Relaxed structures from a DFT study of interstitial Ru in BiSbTe3 (P2/m)

They can include metastable forms and reference structures, such as a clean host or a free molecule. Learned potentials proposed many of the starting structures, and made any amorphous part.

A periodic cell (Bi10RuSb10Te30, charge +2), relaxed in r2SCAN+rVV10:
51
Lattice="-7.5259 8.6777 0.0044 5.0161 4.3389 10.3884 2.5098 8.6777 -10.3928" pbc="T T T"
Te 2.482 8.704 -10.33
Sb 1.225 10.812 -8.396
Bi -2.491 13.067 -8.34
Te 0.061 8.652 -6.718
Te 0.098 13.019 -6.692
Te 3.686 10.843 -6.645
Te -3.81 15.172 -6.644
Te -1.148 6.5 -3.811
Te -1.229 10.794 -3.799
Te -1.264 15.056 -3.803
Te 2.449 8.676 -3.744
Te -5.149 12.968 -3.728
Te 2.407 13.001 -3.721
Bi -2.493 8.597 -2.11
Bi -2.578 12.891 -2.106
Bi 5.012 13.09 -2.085
Bi -2.48 17.23 -2.086
Sb 1.265 6.549 -1.988
Sb 1.283 10.779 -2.01
Sb 1.108 14.978 -1.981
Sb -6.359 10.953 -1.944
Te -0.001 4.318 -0.072
Te 3.758 6.536 -0.053
Te -0.022 8.637 -0.111
Te 0.009 13.034 -0.089
Te 3.768 15.12 -0.065
Te -3.77 6.51 0.029
Te -3.786 10.796 -0.033
Te 3.761 10.825 -0.044
Te -0.033 17.269 0.053
Bi 2.51 8.6 1.95
Bi 2.489 4.234 1.998
Bi -5.064 8.699 2
Sb 6.247 10.861 1.971
Bi 2.488 13.079 1.958
Sb -1.133 15.298 1.992
Sb -1.168 6.519 2.081
Sb -1.227 10.875 2.209
Te 5.086 8.653 3.654
Te 1.25 6.457 3.751
Te -2.428 8.611 3.801
Te 1.275 10.834 3.826
Te -2.427 12.986 3.777
Te 1.232 15.189 3.765
Ru -1.223 10.819 4.992
Te 3.753 6.576 6.596
Te -0.217 8.877 6.644
Te -3.557 10.816 6.565
Te -0.24 12.821 6.663
Bi 2.467 8.759 8.23
Sb -1.283 10.853 8.581

A periodic cell (Bi10RuSb10Te30, charge +4), relaxed in r2SCAN+rVV10:
51
Lattice="-7.5259 8.6777 0.0044 5.0161 4.3389 10.3884 2.5098 8.6777 -10.3928" pbc="T T T"
Te 2.474 8.711 -10.325
Sb 1.231 10.842 -8.367
Bi -2.49 13.082 -8.314
Te 0.057 8.668 -6.708
Te 0.117 13.042 -6.661
Te 3.688 10.831 -6.641
Te -3.82 15.183 -6.637
Te -1.114 6.536 -3.85
Te 2.466 8.695 -3.754
Te -1.208 10.812 -3.848
Te -5.146 12.99 -3.751
Te -1.254 15.104 -3.837
Te 2.418 12.993 -3.74
Bi -2.551 12.907 -2.166
Bi -2.482 8.612 -2.137
Bi 5.014 13.115 -2.114
Bi -2.463 17.251 -2.092
Sb 1.308 6.565 -2.004
Sb 1.29 10.781 -2.006
Sb 1.137 14.987 -2.005
Sb -6.347 10.975 -1.939
Te 0.003 4.331 -0.077
Te -0.012 8.636 -0.103
Te -3.781 10.818 -0.055
Te 3.758 10.834 -0.053
Te 0.019 13.055 -0.122
Te 3.775 15.128 -0.081
Te -3.765 6.514 0.01
Te -3.743 15.226 -0.046
Te -0.015 17.305 0.067
Bi 2.517 8.607 1.941
Bi 2.484 4.231 2.012
Bi -5.089 8.702 1.963
Sb 6.243 10.874 1.983
Bi 2.505 13.105 1.951
Sb -1.119 15.309 2.018
Sb -1.155 6.542 2.126
Sb -1.204 10.891 2.193
Te 5.086 8.651 3.66
Te 1.254 6.46 3.771
Te -2.418 8.66 3.773
Te 1.293 10.84 3.822
Te -2.419 12.996 3.81
Te 1.254 15.191 3.794
Ru -1.187 10.842 4.976
Te -3.536 10.852 6.541
Te 3.76 6.59 6.555
Te -0.198 8.9 6.625
Te -0.222 12.849 6.641
Bi 2.507 8.789 8.178
Sb -1.255 10.856 8.567

A periodic cell (Bi10RuSb10Te30, charge +4, atomic moments summing to 1.4 μB), relaxed in r2SCAN+rVV10 with forces of up to 0.19 eV/Å left:
51
Lattice="-7.5259 8.6777 0.0044 5.0161 4.3389 10.3884 2.5098 8.6777 -10.3928" pbc="T T T"
Sb 1.267 10.711 -8.348
Bi -2.43 13.029 -8.326
Te 0.063 8.679 -6.665
Te 0.151 12.927 -6.686
Te -3.729 15.212 -6.596
Te 3.799 10.769 -6.479
Ru -2.459 17.334 -5.355
Te -1.162 6.515 -3.8
Te 2.679 8.693 -3.796
Te -1.176 10.896 -3.769
Te -1.343 15.347 -3.793
Te -1.321 19.403 -3.806
Te -5.144 12.955 -3.738
Te 2.359 13.13 -3.709
Bi -2.421 8.664 -2.056
Sb -6.317 10.737 -2.134
Sb 1.259 15.308 -2.076
Sb 1.265 6.407 -2.026
Sb 1.219 10.964 -2.024
Bi -2.611 12.95 -2.019
Bi 4.969 13.032 -2.042
Bi -2.508 17.392 -1.832
Te -3.785 6.492 -0.101
Te -3.748 10.88 -0.069
Te 0.021 4.44 -0.026
Te -0.004 8.666 0.008
Te 0.001 12.904 -0.027
Te 7.476 12.989 -0.041
Te 3.779 15.176 -0.036
Te 3.742 6.453 0.065
Te 3.771 10.891 0.1
Te 0.045 17.395 0.082
Sb 6.239 10.907 1.946
Bi 2.601 4.37 2.038
Sb -1.207 6.395 1.953
Bi -5.008 8.667 1.969
Sb -1.251 10.949 1.955
Bi 2.435 8.697 2.051
Bi 2.439 13.042 2.082
Sb -1.232 15.282 2.118
Te 1.178 6.464 3.736
Te -2.549 8.652 3.745
Te 5.089 8.688 3.712
Te -2.394 13.038 3.732
Te 1.165 10.849 3.771
Te 1.227 15.239 3.812
Te 3.778 6.459 6.563
Te -0.056 8.695 6.645
Te -0.071 12.989 6.666
Bi 2.583 8.676 8.317
Sb -1.23 10.773 8.385

A periodic cell (Bi10RuSb10Te30), relaxed in r2SCAN+rVV10:
51
Lattice="-7.5259 8.6777 0.0044 5.0161 4.3389 10.3884 2.5098 8.6777 -10.3928" pbc="T T T"
Sb 1.268 10.835 -8.382
Bi -2.528 13.047 -8.352
Te 0.081 8.666 -6.718
Te 0.097 13.013 -6.712
Te 3.738 10.879 -6.624
Te -3.796 15.178 -6.636
Te -1.168 6.487 -3.77
Te -1.22 10.821 -3.751
Te -1.223 15.093 -3.786
Te 2.438 8.712 -3.705
Te -5.1 13 -3.704
Te 2.44 13.021 -3.709
Bi -2.531 8.609 -2.081
Bi -2.527 12.949 -2.061
Bi 5.065 13.075 -2.075
Bi -2.462 17.275 -2.081
Sb 1.248 6.564 -1.979
Sb -6.294 10.899 -1.963
Sb 1.215 15.077 -2.035
Sb 1.249 10.839 -1.948
Te -0.008 4.327 -0.068
Te -0.011 8.657 -0.092
Te 0.014 0.029 0.042
Te -3.759 6.514 0.039
Te 3.791 6.559 -0.007
Te -3.787 10.814 -0.027
Te 3.778 10.842 -0.024
Te 0.009 13.048 -0.029
Te 3.784 15.09 -0.037
Te -0.006 17.325 0.023
Bi 2.448 4.333 1.948
Bi 2.486 8.649 1.942
Sb 6.274 10.867 1.947
Bi -5.022 8.73 2.038
Bi 2.456 13.076 2.016
Sb -1.207 6.572 2.063
Sb -1.247 15.247 2.085
Sb -1.261 10.957 2.214
Te 1.222 6.498 3.737
Te 5.078 8.697 3.668
Te -2.475 13.027 3.773
Te 1.203 15.19 3.802
Te -2.432 8.611 3.865
Te 1.28 10.823 3.857
Ru -1.223 10.79 4.957
Te -3.545 10.796 6.529
Te 3.79 6.565 6.614
Te -0.161 8.858 6.611
Te -0.192 12.873 6.651
Bi 2.495 8.706 8.311
Sb -1.281 10.805 8.554

A periodic cell (Bi10RuSb10Te30, charge -2), relaxed in r2SCAN+rVV10:
51
Lattice="-7.5259 8.6777 0.0044 5.0161 4.3389 10.3884 2.5098 8.6777 -10.3928" pbc="T T T"
Sb 1.049 11.102 -8.626
Bi -2.547 13.116 -8.273
Ru 2.323 9.07 -8.038
Te 0.073 8.589 -6.558
Te 0.023 13.087 -6.565
Te -3.813 15.316 -6.607
Te 3.816 10.791 -6.491
Te -1.214 6.467 -3.756
Te -1.221 10.801 -3.771
Te -5.063 13.068 -3.757
Te -1.265 15.227 -3.83
Te 2.429 8.669 -3.664
Te 2.348 12.95 -3.733
Bi -2.463 13.017 -2.09
Bi 4.988 12.988 -2.058
Sb 1.259 6.47 -2.027
Bi -2.493 8.648 -1.991
Sb -6.265 10.864 -2.008
Sb 1.243 10.857 -1.973
Sb 1.219 15.177 -1.99
Bi -2.496 17.302 -1.989
Te 3.619 15.187 -0.09
Te 0.072 4.338 -0.045
Te -3.722 6.465 0.015
Te 0.024 8.614 0.023
Te 3.746 10.845 0.017
Te -3.732 10.877 -0.049
Te 0.014 12.989 -0.045
Te -3.747 15.158 0.002
Te 0.024 17.321 -0.035
Bi -4.984 8.791 2.003
Sb -1.187 10.815 1.978
Sb 6.239 10.992 2.032
Sb -1.271 15.189 2.021
Bi 2.473 4.271 2.108
Sb -1.23 6.549 2.098
Bi 2.569 8.638 2.072
Bi 2.53 13.035 2.071
Te -2.393 12.936 3.676
Te 1.234 6.44 3.808
Te 5.056 8.442 3.784
Te -2.249 8.685 3.765
Te 1.277 10.845 3.763
Te 1.209 15.192 3.78
Te 3.812 6.445 6.629
Te -0.027 8.624 6.68
Te -3.676 10.821 6.677
Te -0.065 12.992 6.717
Bi 2.504 8.65 8.367
Sb -1.243 10.789 8.429
Te -2.479 13.009 10.153

A periodic cell (Bi10RuSb10Te30, charge -1, atomic moments summing to 0.8 μB), relaxed in r2SCAN+rVV10:
51
Lattice="-7.5259 8.6777 0.0044 5.0161 4.3389 10.3884 2.5098 8.6777 -10.3928" pbc="T T T"
Sb 1.047 11.122 -8.616
Bi -2.547 13.116 -8.291
Ru 2.335 9.062 -8.092
Te 0.109 8.589 -6.557
Te 0.047 13.103 -6.587
Te -3.819 15.31 -6.609
Te 3.801 10.768 -6.497
Te -1.217 6.473 -3.762
Te -1.224 10.801 -3.757
Te -5.052 13.073 -3.753
Te -1.258 15.195 -3.806
Te 2.337 12.943 -3.75
Te 2.437 8.665 -3.65
Bi -2.467 13.005 -2.06
Bi 4.974 12.988 -2.078
Sb 1.274 6.488 -2.05
Bi -2.494 8.64 -1.994
Sb -6.267 10.854 -2.021
Sb 1.225 10.857 -1.971
Sb 1.22 15.176 -2.025
Bi -2.485 17.317 -1.969
Te 3.641 15.199 -0.081
Te 0.022 4.311 -0.007
Te -3.736 6.473 0.016
Te 0.024 8.619 0.023
Te 3.762 10.846 0.014
Te -3.756 10.861 -0.032
Te 0.019 12.994 -0.02
Te -3.76 15.149 0.015
Te 0.022 17.335 -0.024
Bi -4.933 8.77 2.032
Sb -1.175 10.834 1.998
Sb 6.231 10.955 2.042
Sb -1.268 15.187 2.032
Bi 2.472 4.265 2.111
Sb -1.211 6.571 2.085
Bi 2.569 8.642 2.07
Bi 2.542 13.047 2.074
Te -2.402 12.945 3.693
Te 1.238 6.448 3.8
Te 5.063 8.459 3.789
Te -2.252 8.683 3.787
Te 1.281 10.852 3.767
Te 1.217 15.195 3.775
Te 3.793 6.456 6.618
Te -0.047 8.617 6.652
Te -3.698 10.818 6.674
Te -0.071 13 6.712
Bi 2.491 8.648 8.345
Sb -1.249 10.786 8.418
Te -2.477 13.007 10.121

A periodic cell (Bi10RuSb10Te30, charge +1, atomic moments summing to 0.8 μB), relaxed in r2SCAN+rVV10:
51
Lattice="-7.5259 8.6777 0.0044 5.0161 4.3389 10.3884 2.5098 8.6777 -10.3928" pbc="T T T"
Te 2.494 8.694 -10.345
Sb 1.248 10.812 -8.392
Bi -2.512 13.051 -8.351
Te 0.065 8.65 -6.724
Te 0.092 13.01 -6.705
Te 3.706 10.851 -6.64
Te -3.806 15.171 -6.645
Te -1.165 6.483 -3.801
Te -1.23 10.795 -3.791
Te -1.247 15.071 -3.796
Te 2.438 8.686 -3.728
Te -5.127 12.977 -3.72
Te 2.418 13.003 -3.722
Bi -2.511 8.591 -2.113
Bi -2.552 12.911 -2.097
Bi 5.032 13.071 -2.091
Bi -2.468 17.25 -2.088
Sb 1.251 6.553 -1.988
Sb 1.26 10.801 -1.987
Sb 1.163 15.032 -2.01
Sb -6.332 10.929 -1.944
Te -0.009 4.308 -0.079
Te -0.023 8.639 -0.105
Te 0.003 13.032 -0.066
Te 3.767 15.095 -0.064
Te -3.764 6.506 0.028
Te 3.766 6.538 -0.034
Te -3.793 10.801 -0.039
Te 3.762 10.824 -0.042
Te -0.022 17.289 0.031
Bi 2.489 8.615 1.941
Bi 2.466 4.277 1.959
Bi -5.051 8.706 2.006
Sb 6.254 10.85 1.956
Bi 2.467 13.068 1.975
Sb -1.187 15.257 2.022
Sb -1.197 6.55 2.086
Sb -1.245 10.91 2.216
Te 1.232 6.468 3.742
Te 5.075 8.66 3.653
Te -2.445 8.607 3.839
Te 1.275 10.826 3.836
Te -2.469 13.017 3.755
Te 1.215 15.18 3.775
Ru -1.222 10.804 4.967
Te -3.558 10.793 6.54
Te 3.766 6.557 6.602
Te -0.18 8.847 6.642
Te -0.215 12.836 6.649
Bi 2.489 8.715 8.272
Sb -1.274 10.823 8.556

A periodic cell (Bi10RuSb10Te30, charge +3, atomic moments summing to 0.7 μB), relaxed in r2SCAN+rVV10 with forces of up to 0.11 eV/Å left:
51
Lattice="-7.5259 8.6777 0.0044 5.0161 4.3389 10.3884 2.5098 8.6777 -10.3928" pbc="T T T"
Te 2.474 8.699 -10.324
Sb 1.223 10.821 -8.375
Bi -2.495 13.064 -8.322
Te 0.053 8.654 -6.708
Te 0.104 13.024 -6.676
Te 3.685 10.834 -6.637
Te -3.818 15.17 -6.637
Te -1.141 6.506 -3.822
Te -1.225 10.792 -3.817
Te -1.262 15.073 -3.813
Te 2.453 8.678 -3.746
Te -5.151 12.97 -3.739
Te 2.408 12.992 -3.723
Bi -2.493 8.597 -2.116
Bi -2.57 12.89 -2.131
Bi 5.008 13.093 -2.09
Bi -2.481 17.233 -2.084
Sb 1.28 6.549 -1.993
Sb 1.283 10.774 -2.011
Sb 1.116 14.979 -1.988
Sb -6.359 10.955 -1.948
Te -0.004 4.317 -0.073
Te -0.022 8.627 -0.107
Te 0.01 13.035 -0.102
Te 3.765 15.116 -0.065
Te -3.774 6.504 0.024
Te 3.763 6.535 -0.049
Te -3.787 10.8 -0.041
Te 3.755 10.822 -0.043
Te -0.031 17.279 0.065
Bi 2.481 4.227 2.004
Bi 2.511 8.596 1.953
Bi -5.08 8.695 1.992
Sb 6.238 10.863 1.981
Bi 2.49 13.086 1.961
Sb -1.132 15.297 2.003
Sb -1.168 6.525 2.093
Sb -1.223 10.875 2.201
Te 5.082 8.644 3.661
Te 1.242 6.449 3.763
Te -2.428 8.624 3.793
Te 1.276 10.828 3.827
Te -2.427 12.98 3.79
Te 1.23 15.184 3.784
Ru -1.215 10.821 4.988
Te 3.749 6.575 6.582
Te -0.216 8.877 6.64
Te -3.553 10.823 6.562
Te -0.241 12.828 6.657
Bi 2.478 8.766 8.213
Sb -1.274 10.849 8.579

A periodic cell (Bi10RuSb10Te30, atomic moments summing to 1.6 μB), relaxed in r2SCAN+rVV10 with forces of up to 0.25 eV/Å left:
51
Lattice="-7.5259 8.6777 0.0044 5.0161 4.3389 10.3884 2.5098 8.6777 -10.3928" pbc="T T T"
Sb 1.3 10.875 -8.377
Bi -2.487 13.062 -8.37
Te 0.095 8.644 -6.723
Te 0.111 13.018 -6.712
Te 3.713 10.875 -6.571
Te -3.801 15.141 -6.573
Te -1.174 6.407 -3.875
Te -1.17 10.865 -3.827
Te -5.057 13.019 -3.75
Te 2.432 8.658 -3.699
Te 2.455 13.013 -3.669
Te -1.203 15.144 -3.744
Bi -2.332 8.607 -2.146
Sb -6.383 10.911 -2.069
Sb 1.27 6.452 -2.031
Sb 1.25 10.819 -2.009
Bi -2.498 12.933 -2.035
Bi 5.064 12.985 -2.017
Sb 1.249 15.131 -1.996
Bi -2.484 17.321 -2.046
Ru -5.098 8.629 -1.585
Te -3.788 6.591 -0.034
Te -7.454 8.682 0.038
Te 0.061 8.676 0.027
Te -3.805 10.717 -0.021
Te 3.809 10.825 -0.005
Te 0.014 12.985 -0.025
Te -3.768 15.137 -0.022
Te 3.793 15.19 -0.01
Te -0.065 4.41 0.054
Te -0.036 17.262 0.065
Sb -1.219 6.516 1.946
Sb -1.235 15.21 1.943
Bi 2.506 4.313 1.987
Bi 2.506 8.671 1.99
Sb -1.278 10.84 2.034
Sb 6.307 10.836 1.98
Bi 2.526 13.026 1.989
Bi -5.011 8.688 2.212
Te 1.221 6.474 3.7
Te 5.161 8.651 3.655
Te 1.214 10.839 3.722
Te -2.494 12.953 3.672
Te 1.244 15.215 3.687
Te -2.391 8.682 3.763
Te -0.064 13.116 6.299
Te 3.748 6.464 6.553
Te -0.06 8.671 6.627
Te -3.745 10.849 6.58
Bi 2.508 8.659 8.312
Sb -1.353 10.68 8.346

A periodic cell (Bi10RuSb10Te30, charge -1, atomic moments summing to 0.8 μB), relaxed in r2SCAN+rVV10 with forces of up to 0.21 eV/Å left:
51
Lattice="-7.5259 8.6777 0.0044 5.0161 4.3389 10.3884 2.5098 8.6777 -10.3928" pbc="T T T"
Sb 1.211 10.876 -8.406
Bi -2.803 13.003 -8.312
Te 0.011 13.022 -6.78
Te 0.103 8.713 -6.743
Ru -4.649 13.573 -6.378
Te -3.404 15.709 -6.006
Te -1.187 6.549 -3.818
Te -1.253 10.844 -3.824
Te 2.417 12.986 -3.778
Te -1.063 15.186 -3.769
Te 2.376 8.811 -3.713
Te -5.091 13.145 -3.741
Bi -2.459 17.346 -2.154
Sb 1.24 6.586 -2.052
Bi -2.543 8.658 -2.065
Bi -2.479 12.977 -2.12
Bi 4.965 13.024 -2.099
Sb -6.374 10.73 -1.984
Sb 1.242 10.914 -1.979
Sb 1.311 15.189 -1.981
Te -0.015 17.283 -0.163
Te 0.005 4.373 -0.087
Te 3.752 6.553 -0.055
Te -3.754 10.892 -0.064
Te 3.73 10.878 -0.052
Te 3.835 15.17 -0.098
Te -3.833 6.511 -0.039
Te -0.031 8.708 -0.036
Te 0.009 13.052 -0.024
Bi 2.454 4.379 1.943
Sb -1.324 6.479 1.914
Bi 2.435 8.659 1.931
Sb -1.237 10.854 1.91
Bi 2.615 12.954 1.897
Sb -1.327 15.07 1.876
Bi -5.036 8.726 2.009
Sb 6.587 10.602 2.26
Te -2.394 8.693 3.599
Te -2.471 12.989 3.624
Te 1.213 2.237 3.696
Te 1.161 6.528 3.684
Te 5.154 8.568 3.672
Te 1.236 10.871 3.685
Te 1.022 15.24 3.799
Te -3.72 10.832 6.528
Te 3.776 6.513 6.578
Te -0.077 8.687 6.648
Te -0.134 13.009 6.651
Bi 2.513 8.695 8.313
Sb -1.307 10.813 8.343
Te -2.488 13.047 10.271

A periodic cell (Bi10RuSb10Te30, charge -1, atomic moments summing to 0.8 μB), relaxed in r2SCAN+rVV10 with forces of up to 0.13 eV/Å left:
51
Lattice="-7.5259 8.6777 0.0044 5.0161 4.3389 10.3884 2.5098 8.6777 -10.3928" pbc="T T T"
Sb 1.315 10.874 -8.521
Bi -2.487 13.047 -8.276
Te 0.134 8.619 -6.748
Te 0.006 13.186 -6.56
Te -3.92 15.122 -6.564
Te -1.203 6.533 -3.771
Te -1.246 10.847 -3.752
Te 2.352 12.961 -3.753
Te -5.051 13.174 -3.768
Te -1.235 15.27 -3.77
Te 2.439 8.753 -3.674
Sb 1.275 6.553 -2.057
Bi 4.957 12.969 -2.082
Bi -2.495 13.07 -2.06
Bi -2.491 8.677 -1.968
Sb 1.203 10.842 -1.962
Sb -6.278 10.87 -1.988
Sb 1.282 15.159 -2.044
Bi -2.451 17.363 -2.001
Te 3.747 15.199 -0.066
Te -0.148 21.365 -0.094
Te 0.018 4.41 0.035
Te -3.736 6.485 -0.005
Te 3.77 6.56 -0.003
Te 0.003 8.694 0.026
Te 3.714 10.848 0.025
Te -3.684 10.899 0.013
Te -0.007 13.059 -0.021
Te 0.037 17.313 -0.024
Ru 1.149 1.821 0.6
Bi -5.024 8.554 2
Sb 6.226 10.754 2.04
Sb -1.178 10.908 2.036
Bi 2.551 13.044 1.996
Sb -1.229 15.212 1.996
Bi 2.528 4.433 2.063
Bi 2.478 8.702 2.073
Sb -1.238 6.565 2.192
Te 1.22 2.179 3.623
Te 5.045 8.568 3.749
Te -2.36 8.764 3.727
Te -2.384 13.034 3.729
Te 1.241 10.924 3.795
Te 1.223 15.189 3.773
Te 1.234 6.546 3.885
Te -0.014 8.599 6.609
Te -3.694 10.845 6.624
Te 3.789 6.454 6.654
Te -0.093 13.021 6.784
Bi 2.512 8.653 8.31
Sb -1.223 10.789 8.39

A periodic cell (Bi10RuSb10Te30, charge -2), relaxed in r2SCAN+rVV10 with forces of up to 0.11 eV/Å left:
51
Lattice="-7.5259 8.6777 0.0044 5.0161 4.3389 10.3884 2.5098 8.6777 -10.3928" pbc="T T T"
Sb 1.25 10.889 -8.369
Bi -2.545 13.032 -8.356
Te 0.061 8.7 -6.729
Te -0.017 12.982 -6.675
Te 3.643 10.937 -6.571
Te -3.802 15.169 -6.609
Te -1.193 6.489 -3.777
Te -1.193 10.863 -3.776
Te -5.086 12.957 -3.774
Te -1.231 15.186 -3.752
Te 2.403 8.699 -3.698
Te 2.386 13.13 -3.699
Sb -6.303 10.828 -2.053
Bi -2.531 12.976 -2.085
Sb 1.227 6.453 -2.02
Bi -2.488 8.643 -1.975
Sb 1.232 10.914 -2.015
Bi 5.036 13.046 -2.038
Bi -2.532 17.339 -2.024
Sb 1.211 15.165 -1.937
Te 0.186 8.656 -0.158
Te 0.067 4.272 -0.105
Te -0.014 13.027 -0.053
Te -3.857 6.471 -0.047
Te -3.819 10.832 -0.023
Te 3.763 10.869 -0.024
Te -3.77 15.165 0.003
Te 3.739 15.192 -0.02
Te -0.034 17.392 0.011
Ru -2.169 8.376 1.051
Sb 6.314 10.89 1.937
Sb -1.053 6.338 1.968
Bi 2.547 8.701 2.029
Bi 2.439 13.009 1.999
Bi -4.992 8.699 2.076
Sb -1.31 10.723 2.053
Sb -1.283 15.191 2.062
Bi 2.541 4.404 2.162
Te 5.147 8.743 3.68
Te 1.22 10.793 3.746
Te -2.48 8.733 3.787
Te -2.481 13.172 3.83
Te 1.188 15.14 3.755
Te 1.32 6.593 3.86
Te 3.777 6.536 6.572
Te -3.788 10.85 6.602
Te -0.107 12.983 6.632
Te -0.075 8.714 6.718
Sb -1.312 10.866 8.323
Bi 2.538 8.672 8.363
Te 4.981 4.378 10.346

A periodic cell (Bi10RuSb10Te30, charge -2), relaxed in r2SCAN+rVV10 with forces of up to 0.12 eV/Å left:
51
Lattice="-7.5259 8.6777 0.0044 5.0161 4.3389 10.3884 2.5098 8.6777 -10.3928" pbc="T T T"
Te 2.476 8.696 -10.272
Bi -2.501 13.053 -8.358
Sb 1.319 10.88 -8.3
Te 0.055 8.789 -6.579
Te 0.203 13.055 -6.574
Te -3.834 15.211 -6.577
Te 3.763 10.795 -6.546
Te -1.177 6.518 -3.764
Te 2.533 12.84 -3.835
Te -1.255 19.418 -3.751
Te 2.385 8.619 -3.668
Te -1.181 10.898 -3.734
Te -1.207 15.23 -3.679
Te -5.065 13.01 -3.616
Sb 1.308 10.841 -2.055
Bi 5.006 12.941 -2.116
Bi -2.458 8.668 -2.047
Sb -6.224 10.787 -1.987
Bi -2.44 13.013 -1.956
Sb 1.312 15.245 -1.956
Bi -2.546 17.331 -1.971
Sb 1.237 6.481 -1.904
Ru 2.096 17.487 -0.814
Te -3.654 6.508 0.045
Te 0.037 8.658 0.012
Te 3.765 10.882 0.033
Te 3.85 15.208 0.047
Te 0.059 4.315 0.073
Te 3.75 6.475 0.063
Te -3.726 10.821 0.057
Te 0.013 13.025 0.093
Te -0.28 17.367 0.241
Sb -1.207 10.855 2.012
Bi 2.521 4.297 2.081
Sb -1.169 6.486 2.099
Bi -5.041 8.672 2.068
Bi 2.526 8.701 2.053
Sb 6.284 10.919 2.069
Bi 2.529 13.079 2.105
Sb -1.246 15.116 2.059
Te -2.412 8.636 3.725
Te 5.113 8.662 3.727
Te 1.289 6.515 3.826
Te 1.243 10.849 3.796
Te -2.403 12.86 3.778
Te 1.184 15.194 3.775
Te 3.893 6.432 6.619
Te -0.04 8.664 6.732
Te 0.043 13.117 6.667
Bi 2.559 8.655 8.342
Sb -1.355 10.911 8.504

A periodic cell (Bi10RuSb10Te30, charge +4, atomic moments summing to 1.4 μB), relaxed in r2SCAN+rVV10 with forces of up to 0.15 eV/Å left:
51
Lattice="-7.5259 8.6777 0.0044 5.0161 4.3389 10.3884 2.5098 8.6777 -10.3928" pbc="T T T"
Te 2.47 8.71 -10.332
Sb 1.227 10.846 -8.363
Bi -2.494 13.088 -8.329
Te 0.059 8.666 -6.712
Te 0.102 13.028 -6.674
Te 3.679 10.855 -6.64
Te -3.813 15.181 -6.633
Te -1.136 6.524 -3.84
Te -1.212 10.802 -3.834
Te -1.254 15.092 -3.83
Te 2.469 8.695 -3.748
Te -5.143 13.01 -3.746
Te 2.412 13.01 -3.729
Bi -2.55 12.903 -2.159
Bi -2.479 8.614 -2.138
Bi 5.008 13.118 -2.113
Bi -2.467 17.252 -2.094
Sb 1.292 6.569 -1.999
Sb 1.292 10.788 -2.013
Sb -6.345 10.987 -1.952
Sb 1.117 14.992 -1.994
Te 0.02 4.325 -0.084
Te -0.015 8.645 -0.116
Te 3.774 10.835 -0.058
Te 0.018 13.051 -0.111
Te 3.783 15.135 -0.081
Te -3.749 15.227 -0.066
Te -3.759 6.526 0.029
Te -3.791 10.821 -0.046
Te -0.032 17.285 0.066
Bi 2.525 8.595 1.921
Bi 2.523 13.112 1.918
Bi 2.495 4.236 2.001
Bi -5.106 8.71 1.966
Sb 6.246 10.867 1.985
Sb -1.094 15.308 1.992
Sb -1.152 6.548 2.134
Sb -1.216 10.844 2.16
Te 5.095 8.647 3.64
Te 1.262 6.474 3.777
Te -2.436 8.65 3.776
Te 1.258 10.843 3.795
Te -2.375 12.957 3.773
Te 1.26 15.189 3.774
Ru -1.191 10.812 5.008
Te 3.761 6.597 6.567
Te -3.531 10.846 6.576
Te -0.207 12.845 6.637
Te -0.207 8.898 6.675
Bi 2.511 8.788 8.214
Sb -1.243 10.924 8.589

A periodic cell (Bi10RuSb10Te30, atomic moments summing to 1.6 μB), relaxed in r2SCAN+rVV10 with forces of up to 0.15 eV/Å left:
51
Lattice="-7.5259 8.6777 0.0044 5.0161 4.3389 10.3884 2.5098 8.6777 -10.3928" pbc="T T T"
Te -5.005 17.309 -10.336
Sb 1.291 10.856 -8.378
Bi -2.516 12.986 -8.358
Te 0.133 12.973 -6.672
Te 0.022 8.608 -6.643
Te 3.773 10.864 -6.634
Te -3.782 15.143 -6.6
Te 2.483 8.734 -4.064
Te -1.166 15.065 -3.804
Te -1.25 6.486 -3.747
Te -1.247 10.802 -3.742
Te -5.069 12.993 -3.682
Te 2.46 12.992 -3.657
Bi -2.343 17.281 -2.108
Sb 1.159 6.349 -1.985
Bi -2.467 8.635 -1.967
Bi 5.029 12.917 -1.98
Bi -2.508 12.982 -2.012
Sb 1.271 15.127 -1.958
Sb -6.273 10.779 -1.926
Sb 1.137 10.909 -1.928
Ru 2.429 8.633 -1.535
Te 3.725 6.578 0.007
Te 3.727 10.688 0.038
Te 3.77 15.114 0.046
Te -0.034 4.227 0.131
Te -3.713 6.476 0.062
Te 0.087 8.659 0.08
Te -3.725 10.827 0.056
Te -0.077 13.086 0.129
Te 0.052 17.334 0.089
Sb -1.215 15.18 2.012
Bi 2.526 4.359 2.068
Sb -1.215 6.466 2.065
Bi -4.999 8.67 2.056
Sb 6.263 10.812 2.123
Sb -1.212 10.861 2.083
Bi 2.498 12.971 2.054
Bi 2.517 8.668 2.269
Te -2.407 8.629 3.741
Te -2.4 12.998 3.737
Te 5.122 8.663 3.838
Te 1.219 15.133 3.763
Te 1.227 6.44 3.876
Te 1.195 10.851 3.891
Te -3.668 10.862 6.618
Te 3.816 6.447 6.705
Te -0.078 8.65 6.757
Te -0.062 12.996 6.776
Bi 2.53 8.625 8.413
Sb -1.261 10.808 8.462
